According to DFT-r2SCAN, NiCoMg14 [Amm2] has a volume of 20.1 Å^3/atom.
At the DFT-r2SCAN level, ZnNi4Ca [P-6m2] shows a bulk modulus B_0 of 125 GPa.